Simulation summary

| compound | functional | remark | result |
|---|---|---|---|
| orthorhombic Co2Si(100)/cubic C(100) stack | r2SCAN+rVV10 | this method failed a lab check: work of separation | work of separation 4.68 J/m² |
| rhombohedral PtCoO2(0001)/HfO2(210) [Pca2_1] stack | r2SCAN+rVV10 | this method failed a lab check: work of separation | work of separation 2.73 J/m² |
| orthorhombic TiSi(001)/cubic UN2(111) stack | r2SCAN+rVV10 | this method failed a lab check: work of separation | work of separation 2.84 J/m² |
| tetragonal Cu2CdSnTe4(001)/cubic PbSe(100) stack | r2SCAN+rVV10 | - | work of separation 0.51 J/m²; shortest distance across 2.42 Å; interface dipole 0.47 eV |
| cubic PdGa(111)/hexagonal BN(0001) stack | r2SCAN+rVV10 | this method failed a lab check: work of separation | work of separation 0.55 J/m² |
| cubic Si(110)/monoclinic SrNb2O6(010) stack | r2SCAN+rVV10 | - | work of separation 1.33 J/m²; shortest distance across 1.70 Å; interface dipole 1.62 eV |
| orthorhombic TiSi(210)/orthorhombic Si2CN4(100) stack | r2SCAN+rVV10 | this method failed a lab check: work of separation | work of separation 1.37 J/m² |
| tetragonal AuBr(001)/cubic AlSb(110) stack | r2SCAN+rVV10 | - | work of separation 0.48 J/m²; shortest distance across 2.45 Å; interface dipole -0.25 eV |
| orthorhombic Ga(001)/orthorhombic ZrGe2(010) stack | r2SCAN+rVV10 | - | work of separation 2.24 J/m²; shortest distance across 2.80 Å; contact potential 0.55 eV |
| cubic LaMg2(110)/monoclinic La2SiO5(10-1) stack | r2SCAN+rVV10 | this method failed a lab check: work of separation | work of separation 1.05 J/m² |
| orthorhombic Cr3C2(101)/orthorhombic LaAsTe(101) stack | r2SCAN+rVV10 | this method failed a lab check: work of separation | work of separation 2.05 J/m² |
| orthorhombic MgB7(010)/tetragonal InGaP2(100) [zincblende (110)] stack | r2SCAN+rVV10 | - | work of separation 2.83 J/m²; shortest distance across 2.01 Å; interface dipole -0.77 eV |
| CaCO3(10−14)/CuPd(110) interface | r2SCAN+rVV10 | this method failed a lab check: a work of adhesion's change between two substrates | work of separation 0.72 J/m²; work of adhesion (at most twice the metal's surface energy) 0.72 J/m²; contact angle 129 degrees |
| cubic FeNi3(110)/tetragonal MnIr(110) stack | r2SCAN+rVV10 | - | work of separation 4.38 J/m²; shortest distance across 2.23 Å; contact potential -0.59 eV |
| Fm-3m La(110) on P6/mmm TaB2(10-11) | r2SCAN+rVV10 | - | work of separation 2.75 J/m²; shortest distance across 2.70 Å; contact potential -1.58 eV |
| ScB2(10−11)/Ca(111) interface | r2SCAN+rVV10 | - | work of separation 1.79 J/m²; work of adhesion (at most twice the metal's surface energy) 1.12 J/m²; contact angle 0 degrees; spacing 2.29 Å |